First-principles data

Q: What does rev-vdW-DF2 give for a single Ni_Al defect 2.9 Å beneath the Al-terminated NiAl(100) surface?
A: The vertical position of Ni above the clean surface's outermost atoms is -2.80 Å, the displacement Δr of Ni from its nominal lattice site is 0.05 Å, the shortest Ni–Al distance is 2.55 Å, the Ni–Ni separation to the closest nickel atom is 2.56 Å, the Ni Bader charge is -0.32 e and the largest atomic displacement in the host lattice is 0.25 Å.